First-principles data

When ZrAg5 [Cmmm] is calculated with DFT (PBEsol), the min. optical phonon freq. at Γ (imag. as negative) is 90.82 cm^-1.

When BiCdSbSr2 [Cmc2_1] is calculated with DFT (PBEsol), the min. optical phonon freq. at Γ (imag. as negative) is 40.40 cm^-1.

When Ca2Cl2Te [P-3m1] is calculated with DFT (PBEsol), the min. optical phonon freq. at Γ (imag. as negative) is 109.0 cm^-1, the mean high-frequency relative permittivity is 4.575, the average lattice thermal conductivity at room temperature is 1.877 W/(m K), the in-plane (⊥ c) lattice thermal conductivity at room temperature is 1.847 W/(m K), the κL along the c axis at room temperature is 1.938 W/(m K) and the mean κ_lat of the monoisotopic crystal at room temperature is 1.889 W/(m K).

We ran DFT (PBEsol) on CuGaY2 [P4/mmm] and found that its min. optical phonon freq. at Γ (imag. as negative) is 103.5 cm^-1, its ab-plane electron-phonon resistivity at room temperature is 49.88 μΩ cm, its 300 K lattice-scattering resistivity along c is 40.14 μΩ cm, its electron-phonon coupling constant λ is 0.470 and its conduction-electron mean free path at room temperature is 3.696 nm.

We ran DFT (LDA) on Al4InN2P3 [R3m] and found that its min. optical phonon freq. at Γ (imag. as negative) is 58.64 cm^-1.

We ran DFT (PBEsol) on ZnTa2O6 [P42/mnm] (+3% uniaxial strain along [001], other dimensions held) and found that its min. optical phonon freq. at Γ (imag. as negative) is 23.99 cm^-1, its mean high-frequency relative permittivity is 5.701, its orientationally averaged refractive index in the long-wavelength limit is 2.388 and its Δn (ne − no) is 0.088.

We ran HSEsol+SOC on FSSr [C2/m] and found that its min. optical phonon freq. at Γ (imag. as negative) is 97.59 cm^-1.

We ran PET-OMat-S (machine-learned potential) on CuPtRhTa [F-43m] and found that its min. optical phonon freq. at Γ (imag. as negative) is 115.8 cm^-1.

We ran DFT (PBEsol) on InIr3 [Pm-3m] and found that its min. optical phonon freq. at Γ (imag. as negative) is 99.09 cm^-1.

When actinium(III) oxide [P-3m1] (under an applied pressure of 4 GPa) is calculated with hybrid DFT (HSE06), the min. optical phonon freq. at Γ (imag. as negative) is 84.28 cm^-1.

When LiNiBr4 [I-4] is calculated with DFT (r2SCAN) (remark: not the ground state), the min. optical phonon freq. at Γ (imag. as negative) is 37.71 cm^-1.

When CdHg2Te4Zn [I-4] is calculated with DFT (r2SCAN), the min. optical phonon freq. at Γ (imag. as negative) is 23.90 cm^-1.